Computed values

crystal & space group & theory & compression modulus [GPa] \\
\hline
triclinic Co7AgSr16Te8O48 & P-1 & r2SCAN+U & 136 \\
rhombohedral Sc8N5 & R-3m & r2SCAN+rVV10 & 126 \\
tetragonal ordered Cd0.5Zn0.5PbAs2 & I-4 & r2SCAN+rVV10 & 55 \\
tetragonal CuPtTmSi2 & I-4m2 & r2SCAN & 150 \\